Computed values

LDA run on hexagonal Co4RhNi (P-6m2) finished: minimum optical phonon frequency ω_min at the Γ point (imaginary modes negative) = 83.68 1/cm
PBEsol run on CuCd2ScTe4 (I-42m) finished: minimum optical phonon frequency ω_min at the Γ point (imaginary modes negative) = 39.21 1/cm, ε_∞ (isotropic average) = 9.579, directionally averaged long-wavelength refractive index = 3.095
MACE-MPA-0 (machine-learned potential) run on orthorhombic Nb15V (Cmmm) finished: minimum optical phonon frequency ω_min at the Γ point (imaginary modes negative) = 74.24 1/cm
PET-OMAD-S (machine-learned potential) run on trigonal TlMgSbBr6 (P312) finished: minimum optical phonon frequency ω_min at the Γ point (imaginary modes negative) = 18.87 1/cm